First-principles data

HSE run on trigonal LaPt2PdSi2 (10-10) surface (P-3m1), 10.9 Å thin film (remark: doubtful: it includes the strain energy of another functional's geometry) finished: specific surface energy = 1.70 J/m^2
r2SCAN+SOC run on trigonal RaSr2S3 (11-20) surface (P-3m1), 8.7 Å thin film (remark: doubtful: it includes the strain energy of another functional's geometry) finished: specific surface energy = 0.77 J/m^2
r²SCAN run on trigonal Ta10Ge7 (11-20) surface (P-31m), 7.7 Å thin film finished: specific surface energy = 2.11 J/m^2
GGA-PBEsol run on tetragonal Sc3Ru2Al (101) surface (P4/mmm), 12.3 Å thin film finished: specific surface energy = 2.15 J/m^2
PET-OMAD-S (machine-learned potential) run on orthorhombic Sc3GeTe2 (001) surface (Fddd), 6.0 Å thin film finished: specific surface energy = 1.45 J/m^2
GGA-PBEsol run on rhombohedral Mg4CdTe5 (11-20) surface (R3m), 6.8 Å thin film finished: specific surface energy = 0.37 J/m^2
r2SCAN+SOC run on tetragonal Hg2STe (110) surface (I-42d), 8.8 Å thin film (remark: doubtful: it includes the strain energy of another functional's geometry) finished: specific surface energy = 0.16 J/m^2
DFT-LDA run on cubic TiRuRhZn (110) surface (F-43m), 6.4 Å thin film (remark: doubtful: it includes the strain energy of another functional's geometry) finished: specific surface energy = 2.59 J/m^2
PET-MAD-S 1.6 (machine-learned potential) run on orthorhombic V3Cu (100) surface (Cmmm), 9.2 Å thin film finished: specific surface energy = 2.52 J/m^2
GAM run on tetragonal ZrV4Ru5 (110) surface (P4/mmm), 6.3 Å thin film (remark: doubtful: it includes the strain energy of another functional's geometry) finished: specific surface energy = 2.71 J/m^2
r2SCAN+SOC run on tetragonal Sc3AuAl2 (110) surface (P4/mmm), 7.2 Å thin film finished: specific surface energy = 1.36 J/m^2
optB88-vdW run on trigonal TiTaC (11-20) surface (P3m1), 6.1 Å thin film (remark: doubtful: it includes the strain energy of another functional's geometry) finished: specific surface energy = 3.30 J/m^2
r²SCAN run on tetragonal SrIrNiSb2 (100) surface (P4/nmm), 11.4 Å thin film finished: specific surface energy = 0.80 J/m^2
optB86b-vdW run on tetragonal Ta3Mo (100) surface (I4/mmm), 11.5 Å thin film (remark: doubtful: it includes the strain energy of another functional's geometry) finished: specific surface energy = 2.80 J/m^2
OFR2 run on 9R copper (0001) surface, 12.4 Å thin film (remark: doubtful: it includes the strain energy of another functional's geometry) finished: specific surface energy = 1.56 J/m^2; vs experimental value: Cu (Fm-3m): mean surface energy = 1.78 J/m²
r²SCAN run on orthorhombic HfNiGe (010) surface (Pnma), 7.7 Å thin film finished: specific surface energy = 2.32 J/m^2
r²SCAN run on Ti4VN4 (I4/m), (001) surface, 4.2 Å film finished: specific surface energy = 1.71 J/m^2
r2SCAN+SOC run on hexagonal CaYRh4Sn2 (11-20) surface (P-6m2), 11.1 Å thin film (remark: doubtful: it includes the strain energy of another functional's geometry) finished: specific surface energy = 1.33 J/m^2
GGA-PBEsol run on monoclinic Hf2PdSi2 (100) surface (C2/m), 17.9 Å thin film finished: specific surface energy = 2.27 J/m^2
SevenNet-0 (machine-learned potential) run on tetragonal SrHfPt (100) surface (P4/nmm), 4.7 Å thin film finished: specific surface energy = 0.69 J/m^2
r2SCAN+SOC run on hexagonal ZrAuIn (11-20) surface (P6_3mc), 11.4 Å thin film (remark: doubtful: it includes the strain energy of another functional's geometry) finished: specific surface energy = 1.66 J/m^2
HSE run on tetragonal ScZr4N4 (001) surface (I4/m), 9.1 Å thin film (remark: doubtful: it includes the strain energy of another functional's geometry) finished: specific surface energy = 1.54 J/m^2
DFT-LDA run on trigonal HfZrBiSb (11-20) surface (P-3m1), 4.1 Å thin film (remark: doubtful: it includes the strain energy of another functional's geometry) finished: specific surface energy = 1.05 J/m^2
GGA-PBEsol run on rhombohedral IrCo2NiGa4 (10-10) surface (R-3m), 5.9 Å thin film finished: specific surface energy = 1.82 J/m^2
DFT-LDA run on tetragonal TaNb2Mo5 (100) surface (I4/mmm), 4.5 Å thin film (remark: doubtful: it includes the strain energy of another functional's geometry) finished: specific surface energy = 3.16 J/m^2
r²SCAN run on hexagonal ThIrAl (10-10) surface (P-62m), 6.2 Å thin film finished: specific surface energy = 1.56 J/m^2
GGA-PBEsol run on VRh (P4/mmm), (101) surface, 10.8 Å film (remark: doubtful: the cells may differ in a second way, such as a distortion that only some of them made, so their differences needn't come from the stated change) finished: specific surface energy = 2.50 J/m^2
GGA-PBEsol run on cubic TaPtAl (110) surface (F-43m), 6.4 Å thin film finished: specific surface energy = 2.56 J/m^2
r2SCAN+SOC run on triclinic V2Mo13 (010) surface (P-1), 12.7 Å thin film (remark: doubtful: it includes the strain energy of another functional's geometry) finished: specific surface energy = 3.24 J/m^2
GGA-PBEsol run on tetragonal LaAg4Al2 (100) surface (I4/mmm), 7.0 Å thin film finished: specific surface energy = 1.22 J/m^2
r²SCAN run on BaCaPt (P4/nmm), (001) surface, 16.1 Å film finished: specific surface energy = 0.33 J/m^2
r2SCAN+rVV10+SOC run on tetragonal La3ZnIn2 (110) surface (P4/mmm), 10.6 Å thin film (remark: doubtful: it includes the strain energy of another functional's geometry) finished: specific surface energy = 0.95 J/m^2